Calculated properties

Cr6Al2GaC3 (C2/m) was studied in PBEsol, where its Al–neighbour distance averaged over the 12 closest atoms equals 2.749 Å and its Ga–neighbour distance averaged over the 12 closest atoms equals 2.747 Å.